Simulation summary

When a neutral Sr interstitial in SrFeCr2O8 (P-3m1) (36-atom cell, from the pure elements) is calculated with PBEsol, the defect formation enthalpy ΔH_f is -4.73 eV.
When Cd3HgSeTe3 (Cm) is calculated with PBEsol, the frequency of the lowest Γ-point optical mode (negative values denote imaginary frequencies) is 22.79 cm-1.
We ran mTASK on the La_Ba defect (14-fold site) in Ba5Bi3 (P6_3/mcm) (sublattice concentration 1/20) and found that its D(E) averaged from about 0.4 eV below to about 0.4 eV above E_F is 0.282 states/eV per atom.
When the Mo_W defect in N6WZr3 (Cmc2_1) (sublattice concentration 1/4) is calculated with PBEsol, the computed largest E_g near the Fermi energy is 1.478 eV and the computed occupied-unoccupied gap is 1.478 eV.